Simulation summary

Y$_2$RuIr$_3$Si$_4$ (yttrium ruthenium iridium silicide) [P$\bar{4}$m2, no. 115] by r²SCAN → mean Bader atomic volume of yttrium 14.4 Å3, mean Bader atomic volume of ruthenium 19.1 Å3, mean Bader atomic volume of iridium 24.9 Å3, mean Bader atomic volume of silicon 10.9 Å3
Ba$_3$SrSb$_2$O$_9$ [P$\bar{1}$, no. 2] by HSE06 → calculated energy band gap 5.1 eV
C$_{16}$H$_{24}$AgKN$_4$O$_{12}$ [I4/m, no. 87] by r2SCAN+rVV10 → hole effective mass in the ab plane 18 m_e, hole mass parallel to the c-axis 5.4 m_e
TlYCdCl$_6$ (thallium yttrium cadmium chloride) [P$\bar{3}$1c, no. 163] by r2SCAN + spin-orbit coupling → r²SCAN energy gap with spin-orbit interaction 3.99 eV